r²SCAN+U run on GaNiCs2O4 (space group #82) finished: V/N = 17.7 Å^3/atom
r²SCAN+rVV10 run on AgIO4 (space group I-42m) finished: formation energy from the elements = -0.12 eV atom⁻¹
G₀W₀@r²SCAN, before the exciton run on ZrSr2GeO6 (space group #225) finished: calculated QP gap E_g (G₀W₀, no e–h interaction) = 6.61 eV
HSE06 run on CrSBr (space group Pmmn) finished: calculated E_gap = 1.78 eV; vs measured: band gap 1.5 eV (approximate)
r²SCAN, at 300 K with vibrations run on Gd2Th5O13 (space group P1) finished: vibrationally corrected r²SCAN volume at 300 K = 15.27 Å^3/atom
r²SCAN linear response run on FeF2 (space group I41/amd) finished: θ_CW (linear response) = -353 K; vs measured: FeF2 (phase not stated): Curie-Weiss temperature -117 K (body-centred tetragonal magnetic ion lattice)
PBE run on Li2ReN3 (space group Imm2) finished: ρ_calc = 5.40 g/cc, atomization energy per atom = 4.90 eV atom⁻¹
r2SCAN run on Fe4Ni5S8 (space group #216) finished: V/N = 15.7 Å^3/atom
r2SCAN run on Pt2Rb (space group #65) finished: total magnetic moment per atom = 0.00 μB/atom
r2SCAN run on RuCoF8 (space group #2) finished: V/N = 13.0 Å^3/atom
PBE run on ScRbSe2 (space group #166) finished: V/N = 28.0 Å^3/atom
r²SCAN+D4 run on SF4 (space group #43) finished: formation energy from the elements = -1.75 eV atom⁻¹
HSE06 run on VNaK2O4 (space group #11) finished: calculated E_gap = 5.60 eV
HSE06 run on Be5Mg2Se2I10 (space group #1) finished: calculated E_gap = 4.35 eV
anisotropic Eliashberg theory in PBEsol run on LiRu2Si (space group Fm-3m) finished: critical temperature within the anisotropic Migdal–Eliashberg formalism = 4.9 K
r²SCAN+U run on MnCs2I6 (space group #225) finished: formation energy from the elements = -1.04 eV atom⁻¹